Crystal & Symmetry & Case & Method & Remark & Result \\
\hline
methylated amorphous SiO2 (a model of SiOCH), with 2.8 Si-CH3 and 1.4 OH per nm² & - & 3-hexyne adsorbed, 1.45 nm² cell & r2SCAN+rVV10 & not checked against measurements; one patch of a glass that a learned potential made; the slab may have a lower form & energy change on adsorption of the intact molecule (negative if bound) -0.76 eV \\
gas-phase DEA channel Zr(OH)₃ + e⁻ → Zr(OH)₂⁻ + OH & - & - & ωB97M-V//ωB97X-D3(BJ) & not checked against measurements & 0 K thermochemical limit for the reaction 5.09 eV \\
bare amorphous InGaZnO₄ substrate & - & In atom (bonded to 3 C, and to O of the surface) of intact adsorbed InEt3, 0.86 nm⁻² coverage & r2SCAN+rVV10 & one small patch, and a learned potential made the glass; at best metastable, as a reacted form is lower & distance from In to its nearest bonded C neighbour 2.18 Å; largest bond length d(In–C) 2.31 Å; adsorbate–surface In–O bond length 2.25 Å; perpendicular height above the outermost heavy atom of the adsorbate-free substrate 1.6 Å \\
WSi₂ & I4/mmm, #139 & vacancies created by randomly removing W atoms, 5.8 defects per 100 lattice sites, i.e. 17% of the W sublattice & r2SCAN on PBEsol geometries & - & approximate W share of the projected DOS at the Fermi level 68 %; approximate Si share of the projected DOS at the Fermi level 32 % \\
surface reaction Ta(NH₂)F₅(a) → Ta(NH₂)F₄(a) + F(a) on the N termination of ε-TaN(101̄1) & - & - & harmonic transition-state theory on rev-vdW-DF2 & this method missed its lab check on barriers; the path may not begin at the reactant's pose; the saddle is mainly another motion than the bond's breaking & log10 of the site-normalized backward rate constant in s⁻¹ at unit coverages, 300 °C -2.5 \\
RbAgF3 & I4/mcm & r2SCAN structure & HSE06 & - & product of bulk resistivity and electron mean free path for current along a, with constant mean free path 53.0 ×10⁻¹⁶ Ω m²; product of bulk resistivity and electron mean free path for current along c, with constant mean free path 22.0 ×10⁻¹⁶ Ω m²; ρλ (constant λ, from direction-averaged σ) 36.1 ×10⁻¹⁶ Ω m² \\
amorphous SiO2 between W(110) electrodes with 1.8 more O per nm² & - & O atom (bonded to 2 Si at 1.64 to 1.72 Å and 1 W at 2.46 Å; 2.5 Å into the amorphous SiO2 from the electrode's outer plane) in a stack & PBEsol ΔSCF on r2SCAN geometries & atoms' shifts narrowly missed their lab check; one small model of the interface; the stack has a lower, rebuilt form; the shift's zero is unsure by a few tenths of an eV & O 1s binding energy shift relative to the average in amorphous SiO₂ at 3 to 5.5 Å from the metal -0.62 eV; initial-state O 1s binding-energy shift, referenced to the average in the a-SiO₂ at 3–5.5 Å from the metal 0.37 eV; electronic relaxation contribution to the O 1s BE shift vs. the average over oxygen atoms 3 to 5.5 Å from the metal in amorphous SiO₂ -0.99 eV \\
isolated Cu_ad on Ti(0001) (biaxial tension, ε = 3%) & - & - & transition-state theory on PBEsol & not checked against measurements; only a scale, as the barrier is under 3 kT & adatom hop rate per path along the easy diffusion direction at 25 °C 5.1e+11 s⁻¹; adatom hop rate per path along the easy diffusion direction at 100 °C 6.8e+11 s⁻¹; adatom hop rate per path along the easy diffusion direction at 250 °C 9.5e+11 s⁻¹; adatom hop rate per path along the easy diffusion direction at 400 °C 1.1e+12 s⁻¹ \\